Computed values

| Compound | Space group | Case | Theory | Lowest zone-center optical phonon frequency (negative if imaginary) [cm^-1] |
|---|---|---|---|---|
| ordered Ge₀.₂₅Si₀.₇₅ | #10 | uniaxial strain ε = -0.5% along [100] | GGA-PBE | 75.88 |
| ordered CdCl₁.₅Br₀.₅ | #156 | - | PET-MAD-S 1.6+D3(BJ) (machine-learned potential) | 23.48 |